Simulation summary

When ordered ZrMo₀.₅W₁.₅O₈ (P1) is calculated with r²SCAN (remark: doubtful), the mean electron effective mass is 3.18 electron masses.

We ran SCAN on MgZn4S3Te2 (R3m) and found that its mean electron effective mass is 0.17 electron masses.